Simulation summary

compound & symmetry & theory & bulk modulus [GPa] \\
\hline
Lu3AlO6 & R-3 & GGA-PBEsol & 172 \\